Simulation summary

Q: What does HSE06-D3(BJ)//r2SCAN+rVV10 give for bis(ethylcyclopentadienyl)ruthenium adsorbed on a full inhibitor layer of (dimethylamino)trimethylsilane (bound by SiMe3(NMe2) → SiC3H9* + C2H6N*; 0.7 per nm²) on dried a-SiO₂ substrate with strained Si exposed at the surface and free OH at 1.4 groups/nm² (1.45 nm² supercell) (remark: not checked against measurements; one patch of a glass that a learned potential made; the slab has a lower form)?
A: The adsorption energy for molecular (undissociated) adsorption, negative if favorable is -1.16 eV.